First-principles data

[rev-vdW-DF2] SiH2I2 adsorbed on Si-terminated Mo3Si(110) precovered with 8.9 Cl per nm², slab area 1.35 × 10⁻¹⁴ cm² per cell (remark: it may split as it lands): d_max(I-Si) within the adsorbate = 2.46 angstrom, Si–H bond distance in the adsorbate = 1.49 angstrom